1. Hf<sub>2</sub>BeSi (hafnium beryllium silicide) (Amm2): GGA-PBEsol ρ<sub>calc</sub> 10.24 g/cm3, DOS(E<sub>F</sub>) 0.52 per eV per atom
2. NaLiCl<sub>2</sub> (sodium lithium chloride) (Fd-3m): r²SCAN+rVV10 ρ<sub>calc</sub> 2.21 g/cm3, ΔE vs. competing phases 15 meV/atom, crystal binding energy relative to isolated atoms 3.47 eV per atom
3. TlLaBrCl<sub>3</sub> (Pmc2<sub>1</sub>): r²SCAN+rVV10 static dielectric constant κ 14
4. Hf-Ti-Os compound HfTiOs<sub>2</sub> (P4/mmm): r2SCAN meta-GGA ΔH<sub>f</sub> -0.7 eV per atom
5. Mo<sub>2</sub>BTeSe<sub>4</sub> (P3m1): HSE06 hybrid DFT computed minimum direct band gap 1.60 eV
6. Sm<sub>2</sub>ZnGe<sub>2</sub> (samarium zinc germanide) (P4/mbm): r2SCAN meta-GGA ΔH<sub>f</sub> -0.8 eV per atom
7. Rb<sub>2</sub>AgScF<sub>6</sub> (rubidium silver scandium fluoride) (Fm-3m): HSE06 hybrid DFT computed electronic band gap 5.2 eV
8. YThP<sub>2</sub> (yttrium thorium phosphide) (P4/mmm): GGA-PBEsol ΔH<sub>f</sub> -1.6 eV per atom
9. LiCaLaN<sub>2</sub> (lithium calcium lanthanum nitride) (P3m1): GGA-PBEsol ρ<sub>calc</sub> 4.58 g/cm3
10. NaPdP (sodium palladium phosphide) (P2<sub>1</sub>3): r2SCAN meta-GGA spin polarization P of the electric current (P < 0 for minority spin) 0.0 %
11. Nd<sub>3</sub>CuSnS<sub>7</sub> (neodymium copper tin sulfide) (P6<sub>3</sub>): GGA-PBEsol (remark: 4f moments left out) net magnetization 0.0 μB/atom
12. Li<sub>2</sub>RhPdH (lithium rhodium palladium hydride) (P4/nmm): r2SCAN meta-GGA ρ<sub>calc</sub> 6.96 g/cm3, crystal binding energy relative to isolated atoms 3.25 eV per atom, DOS(E<sub>F</sub>) 0.31 per eV per atom
13. Sc<sub>2</sub>SnI<sub>2</sub> (scandium tin iodide) (R-3m): isotropic Eliashberg theory in PBEsol isotropic Eliashberg T<sub>c</sub> 0.0 K
14. Pm3AgSnS7 (P63): r²SCAN, of the electrons alone, at long wavelengths optical refractive index 2.666, optical anisotropy Δn 0.007
15. KIrS2 (R-3m), temperature: 300: r2SCAN meta-GGA largest principal value of the r2SCAN BTE lattice thermal conductivity tensor at 300 K 18.86 W/(m K), lattice thermal conductivity along the least conductive direction at 300 K (r2SCAN) 3.71 W/(m K), lattice thermal conductivity anisotropy κ<sub>max</sub>/κ<sub>min</sub> at 300 K (r2SCAN) 5.1, lattice contribution to the thermal conductivity at 300 K (directional average, single isotope per element, r2SCAN + BTE) 14.01 W/(m K), mean relative phonon linewidth at 300 K (r2SCAN) 0.8 %, relative coherence contribution to the lattice thermal conductivity at 300 K (BTE, r2SCAN) 0.0 %
16. KZnAs (P63/mmc): r2SCAN meta-GGA high-frequency dielectric constant 8.36, frequency of the softest optical mode at the Brillouin-zone center 48 cm⁻¹, highest optical phonon frequency for q → 0 including the nonanalytic term 268 cm⁻¹
17. PdPtPo<sub>2</sub> (P-3m1): GGA-PBE mean atomic volume 24 Å3/atom
18. ZrVO<sub>3</sub>(PO<sub>4</sub>) (P-3): GGA-PBEsol static dielectric constant κ 11
19. Co2AlSi3 (P-4m2): GGA-PBEsol resistivity ρ at 300 K 18 μΩ cm
20. F6 H1 N1 (P3m1): r²SCAN+rVV10 net magnetization 0.0 μB/atom
21. BaAl<sub>2</sub>P<sub>2</sub> (barium aluminum phosphide) (P6<sub>3</sub>/mmc): r²SCAN+rVV10 net magnetization 0.0 μB/atom
22. rock-salt caesium fluoride: r2SCAN meta-GGA computed minimum direct band gap 6.22 eV
23. cubic perovskite caesium tin bromide: HSE06 hybrid DFT computed minimum direct band gap 0.86 eV
24. ScAuAl (P-62c): r2SCAN meta-GGA net magnetization 0.0 μB/atom
25. LaAsO4 (P21/c), temperature: 300: Boltzmann equation in PET-MAD, on a structure that the potential relaxed and DFT didn't isotropic average of the lattice thermal conductivity κ<sub>l</sub> at 300 K from MLP-based BTE calculations 2.32 W/(m K), phonon thermal conductivity in the direction of highest conductivity at 300 K from Boltzmann transport calculations with an ML potential 2.64 W/(m K), lowest directional lattice thermal conductivity at 300 K from the Boltzmann transport equation with a machine-learning interatomic potential 2.12 W/(m K), ratio of maximum to minimum directional lattice thermal conductivity at 300 K from the Boltzmann transport equation with a machine learning interatomic potential 1.24, directionally averaged lattice thermal conductivity κ<sub>L</sub> of the isotopically pure crystal at 300 K from the phonon BTE with an ML potential 2.32 W/(m K), average phonon linewidth-to-frequency ratio at 300 K from the Boltzmann transport equation with a machine-learned interatomic potential 2.6 %
26. ThSbN (P4/nmm): r²SCAN+rVV10 ρ<sub>calc</sub> 8.71 g/cm3, ΔE vs. competing phases -6 meV/atom, crystal binding energy relative to isolated atoms 6.14 eV per atom, DOS(E<sub>F</sub>) 0.18 per eV per atom
27. magnesium selenite (MgSeO<sub>3</sub>) (Pnma): HSE06 hybrid DFT computed minimum direct band gap 5.92 eV
28. sodium aluminum tetrafluoride (NaAlF<sub>4</sub>) (P2<sub>1</sub>/m): r2SCAN meta-GGA static dielectric constant κ 8
29. Ga<sub>12</sub>P<sub>10</sub>Se<sub>2</sub>S (Cm): HSE06 hybrid DFT net magnetization 0.0 μB/atom
30. Cu3Au-type PdCu<sub>3</sub>: r2SCAN meta-GGA net magnetization 0.0 μB/atom
31. SrPb(CO<sub>3</sub>)<sub>2</sub> (R3m): at 0 K, r²SCAN maximum clamped Pockels coefficient r^S 7.53 pm/V, maximum clamped electro-optic figure of merit n³r 52.9 pm/V, clamped n³r/ε in the optimal direction (ε parallel to the applied field) 2.93 pm/V
32. LiAg(SO<sub>4</sub>)<sub>2</sub> (P2<sub>1</sub>/c): r2SCAN meta-GGA ΔH<sub>f</sub> -1.3 eV per atom